{"formula": "bare Mo(110)", "case": "reaction BuPO3H2 → O2P(OH)Bu* + H* (by O-H scission; BuPO3H2 = butylphosphonic acid), 1.12 nm² cell, gas at 10 Pa", "xc": "transition-state theory on optB88-vdW//r2SCAN+rVV10", "remark": "r2SCAN+rVV10 missed its lab check on sticking probabilities", "log10(net TOF / s⁻¹) at 150 °C, without competing reactions": 4.3, "log10(net TOF / s⁻¹) at 250 °C, without competing reactions": 4.3, "log10(net TOF / s⁻¹) at 350 °C, without competing reactions": 4.3, "log10(net TOF / s⁻¹) at 450 °C, without competing reactions": 4.2}
{"formula": "reaction Mo((CH3)3CNH)(NH)* → Mo((CH3)3CNH2)N* on Mo/N-terminated β-Mo2N(001)", "xc": "RPBE//rev-vdW-DF2", "remark": "this method puts whole depositions too far uphill", "reaction energy E_rxn, non-interacting separate adsorbates [eV]": 0.29}
{"formula": "the gas-phase dissociative electron attachment e⁻ + AuCl(CNMe) → Au(CNMe)⁻ (as loosely held pieces) + Cl", "case": "CNMe: methyl isocyanide", "xc": "PBE0-D3(BJ)//ωB97X-D3(BJ)", "remark": "not checked against measurements", "thermodynamic energy threshold E_thr at 0 K [eV]": 3.24}
{"formula": "Zr5Al3", "sg": "I4/mcm", "xc": "optB88-vdW//rev-vdW-DF2", "remark": "not checked against measurements", "harmonic-level free energy change on formation from the elements at 200 °C [eV atom⁻¹]": -0.364, "harmonic-level free energy change on formation from the elements at 300 °C [eV atom⁻¹]": -0.361, "harmonic-level free energy change on formation from the elements at 400 °C [eV atom⁻¹]": -0.358}
{"formula": "gas-phase reaction [ZnMeI]2 → 2 ZnMeI", "xc": "PBE0-D3(BJ)", "remark": "not checked against measurements", "dissociation enthalpy at 298 K [kJ mol⁻¹]": 58.6, "entropy of reaction at 298 K and 1 bar [J/(mol K)]": 116}
{"formula": "R-type (AbA BcB) heterobilayer of MoSSe atop WSe2 (S-Mo-Se with S at the interface)", "case": "sites lettered from the bottom, anions in capitals, strained to a common lattice", "xc": "rev-vdW-DF2", "remark": "not checked against measurements", "valence band edge referenced to the upper vacuum level [eV]": -4.759, "CBM vs. vacuum (top surface) [eV]": -4.019}
{"formula": "amorphous Al2O3 between TiN(001) electrodes with 5.2 more O per nm²", "case": "O atom (bonded to 3 Al at 1.91 to 2.00 Å and 1 Ti at 2.04 Å; 2.0 Å into the amorphous Al2O3 from the electrode's outer plane) in a stack", "xc": "r2SCAN ΔSCF", "remark": "atoms' shifts narrowly missed their lab check; one small model of the interface; the stack has a lower, rebuilt form; the oxide's binding energies are probably too high", "oxygen 1s photoelectron binding energy E_b below the Fermi level, calibrated to one experimental reference line [eV]": 530.79}
{"formula": "a 5-layer stack of WS2 in AbA CaC AbA CaC AbA stacking", "case": "sites lettered from the bottom, anions in capitals", "xc": "r2SCAN+rVV10", "remark": "not checked against measurements", "calculated bandgap [eV]": 1.26}
{"formula": "amorphous HfO2 with 6.7 F/nm²", "case": "reaction Hf* + 4 F* + H2(g) → Hf vacancy + HfHF3(g) + HF(g) at a top Hf atom (originally bonded to 5 F and 1 O), 1.19 nm² cell", "xc": "r2SCAN+rVV10", "remark": "this method missed its lab check on which materials etch; one patch of a glass that a learned potential made; the surface is metastable, as it has a lower form", "overall energy of reaction per atom etched [eV]": 6.47}
{"formula": "calcium monosilicide", "sg": "Cmcm", "xc": "DFT-PBEsol", "remark": "not checked against measurements", "energy of formation of a Schottky defect per formula unit in the dilute limit [eV]": 3.15, "E_f of an antisite pair at infinite separation [eV]": 5.41, "E_FP(Ca) for a non-interacting vacancy and interstitial [eV]": 5.06, "E_FP(Si) for a non-interacting vacancy and interstitial [eV]": 4.01}
{"formula": "otherwise H-covered Si(110)", "case": "reaction SiF4(g) → SiF3* + F* (dissociative adsorption) at two bonded surface atoms (bare Si and bare Si), 1.25 nm² cell", "xc": "r2SCAN+rVV10", "remark": "so low a frequency is only rough", "lower limit for the imaginary reaction-coordinate frequency of the activated complex [1/cm]": 132}
{"formula": "CNH adsorbed on Al/Rh-terminated RhAl(110)", "xc": "rev-vdW-DF2", "remark": "this method missed its lab check", "E_f [CH4(g)/NH3(g)/H2(g) reference] [eV]": 1.85}
{"formula": "single Cu adatom on bare α-quartz SiO2(0001), closed by siloxane bridges", "xc": "transition-state theory on PBEsol", "remark": "the same calculation in r2SCAN+rVV10 missed its lab check on barriers; the search for paths was incomplete; the prefactor is assumed, and may be tenfold off; only a scale, as the barrier is under 3 kT", "jump rate per path along the easiest diffusion direction at 25 °C [s⁻¹]": 5.8e+11, "jump rate per path along the easiest diffusion direction at 100 °C [s⁻¹]": 1.2e+12, "jump rate per path along the easiest diffusion direction at 250 °C [s⁻¹]": 2.8e+12, "jump rate per path along the easiest diffusion direction at 400 °C [s⁻¹]": 4.9e+12}
{"formula": "fcc Cu(111) leads across roughly 10 Å of liquid-quenched W5Si3", "case": "the lowest in energy of 3 small samples, listed from the bottom up, close-packed rows parallel, the two leads twinned", "xc": "DFT (r2SCAN)", "remark": "a learned potential made the glass", "Bader charge transfer per unit area, bottom Cu (positive when this Cu donates electrons) [e/nm²]": -1.1, "Bader charge per area on the W5Si3 (positive = electron deficit) [e/nm²]": 2.5, "net Bader charge of the upper Cu normalised to interface area [e/nm²]": -1.3}
{"formula": "bare C54-TiSi2(001)", "case": "reaction Hf(NMe2)4 → Hf(NMe2)3* + NMe2* (Hf(NMe2)4 = tetrakis(dimethylamido)hafnium) at a full inhibitor layer of aniline (bound by aniline → C6H6N* + H*; 4.5 per nm²), 1.57 nm² cell", "xc": "optB88-vdW//r2SCAN+rVV10", "remark": "not checked against measurements; from a constrained structure, not a true saddle; other bonds change too; the slab has a lower form", "saddle-point energy relative to the isolated reactants [eV]": 3.92, "activation energy from the adsorbed state [eV]": 4.75, "E_TS(inhibited) − E_TS(uninhibited), each at its best site [eV]": 6.62}
{"formula": "diamond-cubic germanium", "sg": "Fd-3m", "case": "complex of a H interstitial defect and a H interstitial defect, at the measured lattice, charge 0, Cs symmetry, atom: one of the defect's two H, with 1 H as neighbours", "xc": "DFT (r2SCAN)", "remark": "the cell may be too small", "single-atom spring constant k_max along the stiffest direction with all other atoms clamped [eV/Å²]": 31.2, "self-force constant along the middle principal axis with the rest of the lattice frozen [eV/Å²]": 1.18, "minimum principal value of the onsite force-constant tensor Φ_ii (all other atoms clamped) [eV/Å²]": 0.74, "harmonic zero-point energy difference (H minus D) [meV]": 56}
{"formula": "silyl-transfer reaction BCl3 + SiH4 → BCl2SiH3 + HCl in the gas phase", "xc": "transition-state theory with Eckart tunneling on PBE0-D3(BJ)//ωB97X-D3(BJ)", "remark": "not checked against measurements", "log10(k_∞/cm³ molecule⁻¹ s⁻¹) at 100 °C": -35.0, "log10(k_∞/cm³ molecule⁻¹ s⁻¹) at 200 °C": -30.2, "log10(k_∞/cm³ molecule⁻¹ s⁻¹) at 300 °C": -27.0, "log10(k_∞/cm³ molecule⁻¹ s⁻¹) at 400 °C": -24.7}
{"formula": "single Mo adatom on the W(110) surface whose outermost layer is one-quarter Ge", "xc": "transition-state theory on PBEsol with r2SCAN+rVV10's prefactor", "remark": "not checked against measurements; the adatom is metastable, as it's lower once it enters or rearranges the surface; the added element's arrangement is assumed", "jump rate per path along the easiest diffusion direction at 25 °C [s⁻¹]": 0.0014, "jump rate per path along the easiest diffusion direction at 100 °C [s⁻¹]": 1.6, "jump rate per path along the easiest diffusion direction at 250 °C [s⁻¹]": 4500, "jump rate per path along the easiest diffusion direction at 400 °C [s⁻¹]": 380000}
{"formula": "the gas-phase dissociative ionization e⁻ + SiH3(SMe) → SiH2(SMe)⁺ + H + 2 e⁻", "xc": "PBE0-D3(BJ)//ωB97X-D3(BJ)", "remark": "not checked against measurements", "thermodynamic energy threshold E_thr at 0 K [eV]": 10.63}
{"formula": "amorphous InGaZnO_x (In/Ga/Zn molar ratio 4/2/3)", "case": "In atom (neighbours O at 2.03, 2.16, 2.28, 2.34 and 2.38 Å; H at 1.87 Å; nearest metal In at 3.17 Å; 1.87 Å from the defect) at interstitial H (charge -1; as H on metal; nearest metals In at 1.9 Å, In at 1.9 Å, Ga at 2.8 Å, Ga at 2.9 Å and In at 3.2 Å)", "xc": "DFT (r2SCAN)", "remark": "such values missed their lab check, which had only other elements; a learned potential made the glass; usually not the lowest form at this charge; the sign means little, as η is near 1", "¹¹⁵In nuclear quadrupole coupling constant (C_Q) [MHz]": -194, "η (EFG)": 0.91}
{"formula": "cubic diamond (carbon)", "case": "substitutional Ti atom, charge -1, spin 1/2, about D2d symmetry, nucleus: Ti with 12 C at 1.85 to 2.58 Å, part of the defect and with the most spin", "xc": "r2SCAN on HSE06 geometries", "remark": "transition-metal guests' couplings missed their lab check; much of the isotropic part may be the PAW potential's error; the orbital term is left out, and may be large; in a test radical the isotropic part was over 25% off the all-electron value", "isotropic part of the ⁴⁷Ti hyperfine tensor [MHz]": 12.3}
{"formula": "the reaction Rh(acac)(CO)2* → Rh(CO)2* + acac* on Si-terminated MnP-type RhSi(011) (axes b < a < c)", "case": "acac: acetylacetonate", "xc": "rev-vdW-DF2", "remark": "this method puts whole depositions too far uphill", "reaction energy E_rxn, non-interacting separate adsorbates [eV]": -0.92}
{"formula": "the reaction CH3CH2CH2CH2* → CH3CH2CH2CH* + H* on N/Ti-terminated TiN(100)", "xc": "optB88-vdW//rev-vdW-DF2", "remark": "not checked against measurements", "reaction energy E_rxn, non-interacting separate adsorbates [eV]": 1.42}
{"formula": "an O vacancy with added N near the interface of amorphous SiO2 on amorphous InGaZnO4 (model 2)", "case": "0.5 Å into the amorphous InGaZnO4 from interface 2", "xc": "TASK", "remark": "one site in one model; the glass itself may hold the carrier; includes a wider rearrangement of the stack; the same calculation in HSE06 missed its lab check", "E(+2/-1) − E_V, with E_V of amorphous InGaZnO4 [eV]": 0.50}